{"compound": "Sr4Si3GeF4", "space_group": "No. 6", "method": "HSEsol", "remark": "doubtful: it includes the strain energy of another functional's geometry", "alloy formation enthalpy from the R-3m parent compounds SrGeF and SrSiF [meV atom⁻¹]": 1.512}